| crystal | space group | case | method | remark | result |
|---|---|---|---|---|---|
| trigonal ditantalum nitride | P-3m1, trigonal | randomly distributed substitutional Ru on Ta sites, Ta-site fraction 18%, overall site fraction 12.1/100 | DFT (PBEsol) | - | N(E<sub>F</sub>) 0.43 states/(eV atom) |
| reaction Zr(CH3CH(CH2)CH3)CpCl2* → Zr(CH3C(CH2)CH3)CpCl2* + H* on Al-terminated D023-ZrAl3(110) | - | - | r2SCAN+rVV10//rev-vdW-DF2 | this method puts whole depositions too far uphill; a bond is so stretched that an adsorbate may be little more than its pieces | ΔE of reaction with adsorbates at infinite separation 0.20 eV |
| heterobilayer with HfS<sub>2</sub> on top of polar CuInP<sub>2</sub>Se<sub>6</sub> | - | √3×√3/1×1 supercell, twist angle 30°, polar layer strained to match, its polarization pointing toward HfS<sub>2</sub>, which is on its Cu side | rev-vdW-DF2 with spin-orbit coupling | not checked against measurements; rough, as the gap is nearly or fully closed | valence band maximum relative to the vacuum above, at Γ in the supercell's folded zone -5.413 eV; contribution of layer 1 from the bottom to the valence band maximum 100 %; contribution of layer 2 from the bottom to the valence band maximum 0.00 %; E<sub>C</sub> − E<sub>vac</sub>,top at M (supercell folded Brillouin zone) -5.350 eV; contribution of layer 1 from the bottom to the conduction band minimum 2 %; contribution of layer 2 from the bottom to the conduction band minimum 98 % |
| In-Ga-Zn oxide (amorphous, 2:1:2 metal atomic ratio) | - | Zn atom (bonded to 4 O; 2.72 Å from the defect) at an O vacancy holding two H (charge +2; as one H on metal and a hydroxyl; the missing O was bonded to 1 In, 1 Ga and 1 Zn; nearest metals Ga at 1.7 Å, In at 2.3 Å, Zn at 2.4 Å, In at 3.3 Å and Zn at 3.4 Å) | HSE06 on r2SCAN geometries | such values missed their lab check; a learned potential made the glass | ⁶⁷Zn NMR quadrupolar coupling parameter C_Q 10.7 MHz |
| amorphous In-Zn-O with In:Zn = 1:1 | - | In atom (bonded to 5 O; 2.28 Å from the defect) at an O vacancy (charge +2; the missing O was bonded to 4 In; nearest metals In at 2.3 Å, In at 2.5 Å, In at 2.7 Å, In at 2.8 Å and Zn at 3.1 Å) | LAK on r2SCAN geometries | such values missed their lab check, which had only other elements; a learned potential made the glass; includes a lasting rearrangement of the glass | C_Q(¹¹⁵In) 174 MHz |
| unmodified NiAl (110) surface | - | ordered monolayer of the sulfonic acid C4H10O3S (R-SO3H → RSO3* + ½ H2, R = butyl), molecular coverage 3.46 nm⁻², 2 per periodic cell | BEEF-vdW on rev-vdW-DF2 geometries | not checked against measurements | grafting energy per molecule from the vapour onto the ungrafted surface (favourable when negative) -1.92 eV; work function of the bare surface 4.91 eV |
| zinc blende indium(III) phosphide | - | Pt interstitial, in the lowest-energy configuration along its migration path | hybrid DFT (HSE06) | the same calculation in r2SCAN missed its lab check | lowest principal value of the force dipole tensor at defect charge q = 0 (positive when it dilates the crystal) 4.9 eV; middle principal value of the elastic dipole tensor P<sub>ij</sub> at q = 0 (positive = expands the crystal) 5.7 eV; maximum eigenvalue of the elastic dipole tensor P<sub>ij</sub> for q = 0 (positive = expansive) 7.2 eV |
| hydrogenated amorphous silicon carbide (SiC:H) with 42% H (modelled as Si40C44H60) | - | reaction Si-Si + HBr → Si-Br + H-Si of one molecule with one Si-Si bond, at one 2.39 Å bond picked for a low transition state, for a low product and as typical, with the attacked Si bonded to 2 C and 2 Si, and the leaving Si to 1 H, 2 C and 1 Si at angles of 98°, 116° and 116° to the bond | rev-vdW-DF2 on r2SCAN+rVV10 geometries | the same calculation in r2SCAN+rVV10 missed its lab check on reaction energies; the glass is a bond-switching model | ΔE<sub>r</sub> with respect to the isolated gas molecule and the empty glass host (exothermic if < 0) -0.32 eV |
| 4H-silicon carbide | - | Mg-on-Si substitution neighboring a S-on-C substitution, 4H polytype, charge 0, on the Si site with 4 C at 1.88 to 1.89 Å and the C site with 4 Si at 1.89 Å, atom: Mg with 4 C at 2.03 to 2.60 Å and 1 S at 2.34 Å, part of the defect | DFT (r2SCAN) | - | ground-state Bader charge of Mg 1.56 e |
| Aurivillius-phase SBT | Cmc2<sub>1</sub>, orthorhombic | Li-on-Sr substitution, chemical potentials referenced to the elemental phases | rev-vdW-DF2 with HSE06 band edges | not checked against measurements | defect formation energy E^f for a mid-gap Fermi level 3.82 eV; equilibrium charge state for a mid-gap Fermi level -1 e |
| unmodified AlN (10-10) surface | - | ordered monolayer of the phosphonic acid C7H9O3P (R-PO(OH)2 → RPO3H* + H*, R = benzyl, H* on a surface anion), molecular coverage 3.24 nm⁻², 1 per periodic cell | rev-vdW-DF2 | protons moved, so the layer isn't quite the equation's product | average number of bonds formed with the substrate 2 per molecule; mean O_ads–Al_surf bond length 1.76 Å |
| gaseous CoCp(NH3) | - | name: ammine(cyclopentadienyl)cobalt | binary-encounter-Bethe (BEB) theory on G0W0 levels//ωB97X-D3(BJ) | not checked against measurements | electron-impact TICS at 50 eV 20.6 Å²; electron-impact TICS at 70 eV 21.9 Å²; electron-impact TICS at 100 eV 21.6 Å²; electron-impact TICS at 200 eV 17.9 Å²; electron-impact TICS at 500 eV 11.1 Å²; electron-impact TICS at 1000 eV 6.89 Å² |
| amorphous In-Zn-O with In:Zn = 1:2 | - | O atom (neighbours Zn at 2.01 Å (which has 4 O), Zn at 2.04 Å (5 O), In at 2.16 Å (6 O), In at 2.17 Å (5 O)), undefected host, quenched structure no. 6, broadening width 1 eV, energies corrected to reproduce the experimental peak in ZnO | r2SCAN with half a core hole | such values missed their lab check; a learned potential made the glass | O K-edge XANES onset energy at σ = 0.25 Mb 531.52 eV; center of gravity of the O K-edge absorption from 528 to 548 eV 538.66 eV; O K-edge XAS peak position (1st of 3 peaks) 533.6 eV; O K-edge photoabsorption peak location (no. 2 of 3) 537.4 eV; O K-edge absorption peak energy (3rd of 3 peaks) 539.1 eV |
| H-terminated diamond(100)-(2×1), one H per dimer atom | - | etch step (*C)2(*CH)CH + CF3(g) → (*C)2(*CH)C• + CHF3(g) (CF3• taking H), periodic slab with a lateral area of 1.01 nm² | HSE06-D3(BJ)//r2SCAN+rVV10 with a ωB97M-V cluster correction | not checked against measurements | E<sub>ads</sub> of the reactant (negative if bound) -0.13 eV; ΔE (separated reactants → separated products) -0.08 eV; E(adsorbed products) − E(separated reactants) -0.33 eV; desorption energy of the gas-phase product 0.25 eV |
| elementary step MoCl<sub>5</sub>(ads) + SiCl<sub>3</sub>(ads) → MoCl<sub>4</sub>(ads) + SiCl<sub>4</sub>(ads) on Si-terminated hexagonal MoSi<sub>2</sub>(10-11) | - | - | r2SCAN+rVV10//rev-vdW-DF2 | the same calculation in rev-vdW-DF2 missed its lab check; the surface itself rearranges; further bonds break past the saddle | E<sub>TS</sub> − E<sub>IS</sub>, with the reactants adsorbed separately as the initial state 1.08 eV |
| cubic titanium monocarbide | Fm-3m, cubic | P interstitial, kick-out geometry (lowest energy), P in the C site with the ejected C nearby, neighbours of P: 1 C, 6 Ti, host C moved off lattice positions, P source PH<sub>3</sub>, by-product H<sub>2</sub> | RPBE on rescaled r2SCAN geometries | not checked against measurements; the lowest interstitial has a host atom off its site, which may take a high barrier to reach; in the undisturbed crystal it would dissolve less, bind to vacancies more strongly and perhaps move faster | solution energy E<sub>sol</sub> excluding zero-point energy 4.01 eV; E<sub>sol</sub> incl. r2SCAN ZPE 3.86 eV |
| baddeleyite (zirconium dioxide) | - | N-on-O substitution neighboring a Nb-on-Zr substitution, global-minimum configuration found for each charge state | DD-r2SCAN | the pair may not be bound; not checked against measurements | Ω<sub>rel</sub> for q = -2 with E<sub>F</sub> at the valence-band maximum 6.7 Å3; relaxation volume (charge state -2, electron reservoir at the CBM) 6.1 Å3 |
| pristine Au(111) | - | ordered monolayer of the alcohol C18H38O (R-OH → RO* + ½ H2, R = octadecyl), molecular coverage 4.58 nm⁻², 1 per periodic cell | rev-vdW-DF2 | this kind of calculation missed its lab check; such tilts were far too large; without the herringbone reconstruction | chain tilt angle from the surface normal 39 degrees |
| amorphous In-Ga oxide (In:Ga = 1:5) | - | O atom (bonded to 3 Ga; 3.51 Å from the defect) at an O vacancy (charge 0; the missing O was bonded to 1 In and 2 Ga; nearest metals Ga at 1.4 Å, In at 1.7 Å, Ga at 2.6 Å, Ga at 3.5 Å and Ga at 3.5 Å) | HSE06 on r2SCAN geometries | such values missed their lab check; a learned potential made the glass; includes a lasting rearrangement of the glass | ¹⁷O NMR quadrupolar coupling parameter C_Q 5.58 MHz |
| amorphous Ga-Zn oxide (Ga:Zn = 2:1) | - | O atom (bonded to 2 Ga and 1 Zn; 2.91 Å from the defect) (the higher in coupling of 2 such) at an O vacancy with two H 3.4 and 5.8 Å away (charge +2; as one H on metal and a hydroxyl; the missing O was bonded to 2 Ga and 1 Zn; the metals nearest to the vacant site are Ga at 1.7 Å, Ga at 2.0 Å, Zn at 2.2 Å, Ga at 3.3 Å and Zn at 3.4 Å) | DFT (r2SCAN) | such values missed their lab check; a learned potential made the glass; includes a lasting rearrangement of the glass | ¹⁷O NMR quadrupolar coupling parameter C_Q 5.77 MHz; EFG tensor asymmetry 0.55 |
| HZO | Pc, monoclinic | Ti-on-Hf substitution, M<sub>tot</sub> = 1 μ_B at q = +1, M<sub>tot</sub> = 0 μ_B at q = 0 | hybrid DFT (HSE06) | the same atoms are lower as another defect; the host itself traps this carrier about as well | donor level (+/0) above E<sub>v</sub> 0.55 eV; donor level (+/0) below E<sub>c</sub> 5.07 eV |
| zinc blende SiGe | F-43m, cubic | Ni-on-Si substitution, an ordered alloy, charge -2, spin 1, about C3v symmetry, nucleus: Si with 4 Ge at 2.37 to 2.41 Å, 3.84 Å from the atom with the most spin, mean of 3 alike | r2SCAN on HSE06 geometries | - | net unpaired spin inside the atomic Voronoi polyhedron 0.019 electrons |
| WO(CH<sub>3</sub>)Cl<sub>3</sub>···In(CH<sub>3</sub>)<sub>2</sub>Cl product complex formed by gas-phase ligand exchange between WOCl<sub>4</sub> and In(CH<sub>3</sub>)<sub>3</sub> | - | multiplicity = 1 | ωB97X-D3(BJ) | - | distance between the W and Cl atoms whose bond is broken in the reaction 2.65 Å; Mayer bond order of the W–Cl bond broken in the reaction 0.50; distance between the In and C atoms whose bond is broken in the reaction 3.93 Å; Mayer bond order of the In–C bond broken in the reaction 0.00; W–C separation for the bond created by the reaction 2.14 Å; Mayer bond index of the W-C bond that the reaction creates 1.09 |
| N vacancy plus F close to the interface between Si<sub>3</sub>N<sub>4</sub> and a polar face of Al<sub>0.25</sub>Ga<sub>0.75</sub>N | - | in the Al<sub>0.25</sub>Ga<sub>0.75</sub>N layer, 1.4 Å from its metal-polar (0001) boundary with Si<sub>3</sub>N<sub>4</sub> (interface 1) | hybrid DFT (HSE06) | one site in one model; not checked against measurements | binding energy of F relative to a free F atom (positive if bound), charge state +2 before and after binding 6.18 eV; binding energy of F relative to a free F atom (positive if bound), charge state +1 before and after binding 3.58 eV; binding energy of F relative to a free F atom (positive if bound), charge state 0 before and after binding 4.38 eV; binding energy relative to an isolated F atom (positive if bound) with the Fermi level at the valence band maximum of Al<sub>0.25</sub>Ga<sub>0.75</sub>N 5.43 eV; F removal energy referenced to the free atom at E<sub>F</sub> = (E<sub>c</sub> + E<sub>v</sub>)/2 of Al<sub>0.25</sub>Ga<sub>0.75</sub>N (positive if bound) 4.87 eV; F binding energy relative to the gas-phase atom (positive when bound, electron chemical potential at the Al<sub>0.25</sub>Ga<sub>0.75</sub>N CBM) 4.14 eV |